First-principles data

Calculations on intermetallic FePd₃ in P6₃/mmc with DFT (r2SCAN) yield a resistivity × MFP, worst axis of 17.3 ×10⁻¹⁶ Ω m² and a current spin polarisation P of 67 %. With DFT (r2SCAN), we obtain for MgIr4Si6 in I-42m a resistivity × MFP, worst axis of 138 ×10⁻¹⁶ Ω m². Calculations on strontium palladium gallium phosphide (Sr₂Pd₆GaP) in R3̄m with DFT (r2SCAN) yield a resistivity × MFP, worst axis of 388 ×10⁻¹⁶ Ω m². With DFT (r2SCAN), we obtain for Hf₆BSb₂ in P6̄2m a resistivity × MFP, worst axis of 143 ×10⁻¹⁶ Ω m². Calculations on intermetallic La₂IrAgZn in P2₁/m with DFT (r2SCAN) yield a resistivity × MFP, worst axis of 36.1 ×10⁻¹⁶ Ω m². Calculations on Tb₅Ge₃B in P6₃/mcm with DFT (r2SCAN) yield a resistivity × MFP, worst axis of 48.3 ×10⁻¹⁶ Ω m². With DFT (r2SCAN), we obtain for intermetallic YAu₂Al₂ in P4/nmm a resistivity × MFP, worst axis of 18.2 ×10⁻¹⁶ Ω m². Calculations on MgGaAl in Pnma with DFT (r2SCAN) yield a resistivity × MFP, worst axis of 24.2 ×10⁻¹⁶ Ω m². Calculations on AmTc2O8 in P-3m1 with r2SCAN+rVV10 yield a resistivity × MFP, worst axis of 457 ×10⁻¹⁶ Ω m² and a current spin polarisation P of 100 %. Calculations on lanthanum magnesium germanide (La₃Mg₂Ge₄) in C2/m with DFT (r2SCAN) yield a resistivity × MFP, worst axis of 76.0 ×10⁻¹⁶ Ω m². With DFT (r2SCAN), we obtain for intermetallic SrCa₆Mg₆ in Immm a resistivity × MFP, worst axis of 20.6 ×10⁻¹⁶ Ω m². Calculations on barium tin oxide (Ba₆SnO₂) in C2/m with r2SCAN+rVV10 yield a resistivity × MFP, worst axis of 153 ×10⁻¹⁶ Ω m² and a current spin polarisation P of 26 %.